DFT results

At the ωB97M-V//ωB97X-D3(BJ) level, the reactant complex of the gas-phase abstraction WOCl4 + SiH3 → WOCl3 + SiH3Cl (doublet) (remark: not checked against measurements; strong spin-orbit coupling is left out) shows an enthalpy at 298 K relative to the separated reactants of -12.4 kJ/mol.
According to HSE06 hybrid DFT, orthorhombic LaPdSn₂ (Cmcm) (structure optimized with r2SCAN, axes chosen so that b > c > a) has a ballistic conductance per area (across the (001) plane) of 0.450 ×10¹⁵ S/m², a ballistic conductance per area (across the (100) plane) of 0.418 ×10¹⁵ S/m², a ballistic conductance per area (across the (010) plane) of 0.286 ×10¹⁵ S/m², a ballistic conductance per area (across the (110) plane) of 0.416 ×10¹⁵ S/m², a ballistic conductance per area (across the (101) plane) of 0.422 ×10¹⁵ S/m² and a ballistic conductance per area (across the (011) plane) of 0.444 ×10¹⁵ S/m².
According to PBEsol (partly with r²SCAN force constants) + T-matrix and Boltzmann transport, Mg_{Ge} in diamond-cubic Ge (charge state -2, free-carrier scattering neglected) (remark: the same calculation in r2SCAN missed its lab check on dopants that give free carriers; the host's gap nearly or wholly closes in this functional; sensitive to a small gap between the defect's levels) has a lattice thermal conductivity at 300 K (1e17 defects/cm³) of 49.8 W/(m K), a lattice thermal conductivity at 300 K (1e18 defects/cm³) of 48.9 W/(m K), a lattice thermal conductivity at 300 K (1e19 defects/cm³) of 43.2 W/(m K), a lattice thermal conductivity at 300 K (1e20 defects/cm³) of 28.0 W/(m K) and a lattice thermal conductivity at 300 K (1e21 defects/cm³) of 11.8 W/(m K).
According to r²SCAN on r²SCAN+rVV10 geometries, a Cl atom (in ClH2Si; bonded to Si; accepting an H bond from O) of the adsorbed product of the step O-H* + SiH2Cl2 → O-SiH2Cl* + HCl on hydroxylated α-Al₂O₃(0001) (15.3 bridging OH/nm²) (surface coverage 0.73 nm⁻²) (remark: the product may have lower forms) has a Bader charge of Cl (ground state) of -0.78 e, a Bader charge of Cl (with the core hole, counting its charge) of 0.02 e and an adsorbate's gain of Bader electrons with the core hole (which overstates the charge transfer) of 0.14.